According to DFT (PBEsol), WMo2N3 in P-3m1 (-2% uniaxial strain along [1-100]) has an a of 2.792 Å, a cell parameter along the c axis of 17.12 Å, a calculated density of 11.85 g cm⁻³, an average distance from each atom to its closest neighbor of 2.153 Å, a shortest center-to-vertex distance in the N coordination polyhedron of 2.145 Å and a maximum first-shell N–neighbour separation r$_{max}$ of 2.174 Å.

According to revPBE, zinc-blende FeN in F$\bar{4}$3m (remark: doubtful) has a N(E) within ~0.4 eV of E$_F$ of 0.690 states/eV per atom.

According to r2SCAN+D4, fluorite-type Al2Cu in Fm-3m (-1% biaxial strain in the (001) plane) has a N(E) within ~0.2 eV of E$_F$ of 0.267 states/eV per atom, a mean Fermi speed of 11.77 10⁵ m/s, an E(ε) − E(0) of 1.779 meV atom⁻¹ and an average in-plane stress (σ$_{xx}$ + σ$_{yy}$)/2 (tensile > 0) of -1.976 GPa.

According to PET-OMAD-S (machine-learned potential), LuCu5 in F-43m (+2% biaxial strain in the (001) plane) has an E(ε) − E(0) of 5.209 meV atom⁻¹ and an average in-plane stress (σ$_{xx}$ + σ$_{yy}$)/2 (tensile > 0) of 2.975 GPa.

According to DFT (PBEsol), hexagonal TlNa$_2$ intermetallic in P6/mmm (remark: without LO-TO splitting) has a highest optical phonon frequency at Γ of 163 cm^-1.

At the PET-OMat-S (machine-learned potential) level, tetragonal As1 Ga3 P2 in I$\bar{4}$m2 shows a formation enthalpy of -0.38 eV per atom.

According to DFT-LDA, cubic europium oxide EuO in Fm$\bar{3}$m (-1% uniaxial strain parallel to [111]) (remark: doubtful) has a N(E) within ~0.2 eV of E$_F$ of 0.760 states/eV per atom and a near-E$_F$ spin polarization of 82.17 %.

At the DFT (PBE) level, AlSb in F-43m (-1.6% uniaxial strain along [110]) shows an E(ε) − E(0) of 2.025 meV atom⁻¹ and a uniaxial stress σ (positive in tension) of -1.268 GPa.

At the DFT (PBEsol) level, rhombohedral copper indium gold sulfide Cu$_6$InAuS$_4$ in R$\bar{3}$ (ε$_{biax}$ = -0.5% in the (10$\bar{1}$0) plane) (remark: doubtful: the cells may differ in a second way, such as a distortion that only some of them made, so their differences needn't come from the stated change) shows an E(ε) − E(0) of -0.091 meV atom⁻¹ and an average in-plane stress (σ$_{xx}$ + σ$_{yy}$)/2 (tensile > 0) of -0.095 GPa.

According to vdW-DF-cx, TaMo4 in Fmmm has a N(E) within ~0.2 eV of E$_F$ of 0.545 states/eV per atom.

According to DFT-LDA, monoclinic C2 N2 Nb1 Ta7 in Pm ((010)-plane biaxial strain: -3.6%, cell clamped out of plane) has a N(E) within ~0.4 eV of E$_F$ of 0.347 states/eV per atom.

At the DFT (PBEsol) level, GeSn4C in P3m1 shows a N(E) within ~0.2 eV of E$_F$ of 0.264 states/eV per atom.